compound; symmetry; system; theory; result
SeTeW; -; sheet, both in-plane lattice constants changed by +2.4%; PBE; "mean NN distance 2.637 angstrom; distance between the outermost atomic planes 3.437 angstrom; shortest bond length from Te to its first coordination sphere 2.742 angstrom; distance from Te to its farthest first-shell neighbor 2.742 angstrom"
Ti2WAl5; Pmm2; -; LDA; calculated band gap 0.00 eV
HfP2S6; Fdd2, #43; (001) plane strained biaxially by -1%; PBEsol; cell volume per atom 26.6 Å3/atom
Cd3SeTe2; I-4m2, #119; -; GW (G₀W₀@PBE); calculated band gap 1.14 eV